Computed values

Q: What does r²SCAN give for orthorhombic SrAuIn4 (space group Cmcm, No. 63)?
A: The absolute value of the nuclear quadrupole coupling constant of gold is 35.4 MHz and the highest ν_NQR(Au) is 18.4 MHz.

Q: What does r²SCAN give for tetragonal TiTaIrPt (space group I-4m2, No. 119)?
A: The absolute value of the nuclear quadrupole coupling constant of tantalum is 158 MHz, the highest ν_NQR(Ta) is 33.8 MHz, the principal EFG component Vzz at the Ir site is -6.03 ×10²¹ V/m², the asymmetry parameter of the electric field gradient at Ir is 0.00, the absolute value of the nuclear quadrupole coupling constant of iridium is 119 MHz and the highest ν_NQR(Ir) is 59.5 MHz.

Q: What does r2SCAN+rVV10 give for monoclinic KAuPTe3 (space group C2/m, No. 12)?
A: The absolute value of the nuclear quadrupole coupling constant of gold is 638 MHz and the highest ν_NQR(Au) is 319 MHz.

Task: estimate the r²SCAN result for rhombohedral Sc4Pd2AuZn (space group R-3m, No. 166).
Answer: absolute value of the nuclear quadrupole coupling constant of gold 17.5 MHz and highest ν_NQR(Au) 8.73 MHz

Q: What does r²SCAN give for tetragonal Ca2Rh3IrSb4 (space group P-4m2, No. 115)?
A: The absolute value of the nuclear quadrupole coupling constant of iridium is 97.9 MHz and the highest ν_NQR(Ir) is 48.9 MHz.

Q: What does r2SCAN+rVV10 give for tetragonal CuAuIn2Se4 (space group I-42m, No. 121)?
A: The absolute value of the nuclear quadrupole coupling constant of gold is 17.1 MHz and the highest ν_NQR(Au) is 8.54 MHz.

Task: estimate the r²SCAN result for triclinic Ta3NbAu (space group P-1, No. 2).
Answer: absolute value of the nuclear quadrupole coupling constant of gold 124 MHz and highest ν_NQR(Au) 63.4 MHz

Task: estimate the r²SCAN result for monoclinic RbHgBeF6 (space group C2, No. 5).
Answer: absolute value of the nuclear quadrupole coupling constant of mercury 87.2 MHz and highest ν_NQR(Hg) 45.1 MHz

Task: estimate the r²SCAN result for trigonal Sr6NiPd (space group P-31c, No. 163).
Answer: absolute value of the nuclear quadrupole coupling constant of nickel 0.175 MHz, highest ν_NQR(Ni) 0.087 MHz, principal EFG component Vzz at the Pd site 0.74 ×10²¹ V/m², asymmetry parameter of the electric field gradient at Pd 0.00, absolute value of the nuclear quadrupole coupling constant of palladium 11.9 MHz and highest ν_NQR(Pd) 3.56 MHz

Task: estimate the r²SCAN result for rhombohedral ordered Ba3.5Ca0.5IrO6 (space group R32, No. 155).
Answer: absolute value of the nuclear quadrupole coupling constant of iridium 558 MHz and highest ν_NQR(Ir) 285 MHz

Q: What does r²SCAN give for tetragonal TlAgHgF6 (space group P42nm, No. 102)?
A: The absolute value of the nuclear quadrupole coupling constant of mercury is 105 MHz and the highest ν_NQR(Hg) is 52.8 MHz.

Task: estimate the r²SCAN result for tetragonal HfIr4Sn6 (space group I-42m, No. 121).
Answer: absolute value of the nuclear quadrupole coupling constant of iridium 108 MHz and highest ν_NQR(Ir) 54.2 MHz